LaCoO3 (Imma), biaxially strained by -4.5% in the (010) plane by WC → total magnetic moment per atom 0.18 Bohr magnetons per atom [measured: LaCoO3 (phase not stated): saturation moment per atom = 0.14 μB (film, 10 K, epitaxially strained on LSAT(111))]
La4CuVO8 (Cmmm) by PBE+U → total magnetic moment per atom 0.15 Bohr magnetons per atom
MnTe (P63/mmc), biaxially strained by +2.4% in the (0001) plane by DFT-PBEsol → total magnetic moment per atom 0.00 Bohr magnetons per atom
FeMnNi (Fmm2), +2% [100] uniaxial strain by DFT-PBEsol → total magnetic moment per atom 0.00 Bohr magnetons per atom
Sr2TiRuO6 (P4/mmm), biaxially strained by +1.2% in the (100) plane by DFT-r2SCAN → total magnetic moment per atom 0.20 Bohr magnetons per atom
BaVS3 (P63/mmc) by optB88-vdW → total magnetic moment per atom 0.14 Bohr magnetons per atom
Bi2AlFeO6 (R3) by PBE+U (remark: not the ground state) → total magnetic moment per atom 0.50 Bohr magnetons per atom
CoCu (R-3m) by DFT (LDA) → total magnetic moment per atom 0.77 Bohr magnetons per atom
MgMnSe2 (P-4m2), at 1.5 GPa by PBE+U → total magnetic moment per atom 0.00 Bohr magnetons per atom
Mn2CdZnO4 (P4/mmm) by DFT (LDA) (remark: not the ground state) → total magnetic moment per atom 1.22 Bohr magnetons per atom
NiAs-type MnSb, collinear AFM, moments changing sign from one (0001) plane to the next by DFT-PBE → total magnetic moment per atom 0.00 Bohr magnetons per atom [measured: MnSb (P63/mmc): saturation moment per atom = 1.75 μB]
Rh2Cu (I4/mcm), +1.5% (100) biaxial strain, out-of-plane dimension fixed by DFT-PBE → total magnetic moment per atom 0.63 Bohr magnetons per atom
TiVO4 (I-4m2), fixed TiNbO4 cell by DFT-PBEsol → total magnetic moment per atom 0.17 Bohr magnetons per atom
CrVO3 (R32), biaxially strained by -2% in the (0001) plane by PBE+U → total magnetic moment per atom 0.00 Bohr magnetons per atom
ilmenite-type MnSnO3 (R-3), at 3 GPa by PBEsol+U → total magnetic moment per atom 0.00 Bohr magnetons per atom
CoNiSi2 (Pmm2) by DFT-PBE → total magnetic moment per atom 0.08 Bohr magnetons per atom